We ran MACE-MPA-0 (machine-learned potential) on MnFe2Ni2 (I4mm, no. 107) and found that its arithmetic mean of the Voigt and Reuss shear moduli is 74.18 GPa, its Young's modulus (Voigt–Reuss–Hill average) is 186.8 GPa, its stiffness matrix element C11 is 277.8 GPa, its stiffness matrix element C12 is 34.37 GPa, its stiffness matrix element C13 is 88.06 GPa and its stiffness matrix element C33 is 190.4 GPa.